Calculated properties

Formula	Space group	Case	Method	Remark	Result
orthorhombic Ti₃Ga intermetallic	Pmmn, no. 59	(100)-oriented surface, 9.2 Å film	HISS	-	calculated band gap 0.00 eV
Y5AsSb4	I4/mmm	(100) surface, 4.3 Å film	HSE12	doubtful: it includes the strain energy of another functional's geometry	surface energy 0.95 J/m²
Ni5Si3	P63/mcm	neutral Ni vacancy (5-fold site), 32-atom cell	BEEF-vdW	doubtful: the average over energy may be far from the value at the Fermi level itself, and can even change the other way	density of states within about 0.4 eV of the Fermi level 0.379 states/eV per atom
trigonal barium rhodium bismuth oxide Ba₃Rh₂BiO₉	P-3m1, no. 164	neutral interstitial C, 30-atom cell	HSE06	-	calculated gap between filled and empty levels 0.000 eV